{"compound": "amorphous phase of InGaZnO4 (3 K/ps quench)", "system": "O atom (bonded to 3 Ga; 3.80 Å from the defect) at interstitial H (charge +1; as a hydroxyl; nearest metals Ga at 2.4 Å, In at 2.6 Å, Zn at 2.7 Å, Zn at 2.7 Å and Ga at 2.9 Å)", "method": "LAK on r²SCAN geometries", "remark": "such values missed their lab check; a learned potential made the glass", "quadrupole coupling C_Q of ¹⁷O [MHz]": 4.30}